Calculated properties

- cubic Ga6Pt7Mg4 (Im-3m): r²SCAN ratio of absorption cross-section to particle volume for a small sphere suspended in water at wavelengths of 400 to 700 nm 19 μm²/μm³, ratio of absorption cross-section to particle volume for a small sphere suspended in water at wavelengths of 700 to 1350 nm 5.8 μm²/μm³
- orthorhombic Ti3CO2 (Fddd): r²SCAN ratio of absorption cross-section to particle volume for a small sphere suspended in water at wavelengths of 400 to 700 nm 38 μm²/μm³, ratio of absorption cross-section to particle volume for a small sphere suspended in water at wavelengths of 700 to 1350 nm 3.9 μm²/μm³